Simulation summary

Task: estimate the GGA-PBEsol result for MgH₄O₂Br₂ in C2/m (lattice parameters set to MgH₄O₂I₂ values).
Answer: wavenumber of the lowest-lying optical phonon at the Brillouin zone centre (negative if imaginary) 31.64 1/cm, orientationally averaged electronic relative permittivity ε_r,∞ 2.484 and isotropically averaged refractive index n(λ → ∞) 1.576

Task: estimate the SevenNet-l3i5 (machine-learned potential) result for CaCdHgF6 in Imm2.
Answer: wavenumber of the lowest-lying optical phonon at the Brillouin zone centre (negative if imaginary) 76.77 1/cm

Q: What does PET-OMat-S (machine-learned potential) give for D03 Fe₃Ga (6 GPa)?
A: The wavenumber of the lowest-lying optical phonon at the Brillouin zone centre (negative if imaginary) is 220.6 1/cm.

Q: What does GGA-PBEsol give for MgY₄Se₇ in Cm (+1% uniaxial deformation along [010])?
A: The wavenumber of the lowest-lying optical phonon at the Brillouin zone centre (negative if imaginary) is 42.33 1/cm.

Task: estimate the MACE-MPA-0 (machine-learned potential) result for ordered MgTe₀.₂Se₀.₈ in Immm.
Answer: wavenumber of the lowest-lying optical phonon at the Brillouin zone centre (negative if imaginary) 55.72 1/cm

Task: estimate the HSE12s result for Zr₂BTe in R3̄m.
Answer: wavenumber of the lowest-lying optical phonon at the Brillouin zone centre (negative if imaginary) 132.0 1/cm

Q: What does GGA-PBEsol give for Cs₂AgAuTe₂ in P6̄m2 (+1% [0001] uniaxial strain, lateral dimensions fixed)?
A: The wavenumber of the lowest-lying optical phonon at the Brillouin zone centre (negative if imaginary) is 30.04 1/cm.

Task: estimate the GGA-PBEsol result for CdLa3O in Pm-3m (+1% uniaxial strain along [110]).
Answer: wavenumber of the lowest-lying optical phonon at the Brillouin zone centre (negative if imaginary) 68.21 1/cm

Task: estimate the GAM result for gamma-TiCu in P4/nmm.
Answer: wavenumber of the lowest-lying optical phonon at the Brillouin zone centre (negative if imaginary) 191.0 1/cm

Q: What does HSE give for W₂GaC in R3m ((0001)-plane biaxial strain: +1.2%)?
A: The wavenumber of the lowest-lying optical phonon at the Brillouin zone centre (negative if imaginary) is 112.2 1/cm.

Q: What does GGA-PBEsol give for Na2MgHgF6 in R3 (+1% uniaxial strain along [1-100])?
A: The wavenumber of the lowest-lying optical phonon at the Brillouin zone centre (negative if imaginary) is 102.8 1/cm, the orientationally averaged electronic relative permittivity ε_r,∞ is 2.356 and the isotropically averaged refractive index n(λ → ∞) is 1.535.

Task: estimate the HSE result for GeSi₆C in P3m1 ((0001) plane strained biaxially by +1.5%, remaining dimensions unchanged).
Answer: wavenumber of the lowest-lying optical phonon at the Brillouin zone centre (negative if imaginary) 70.30 1/cm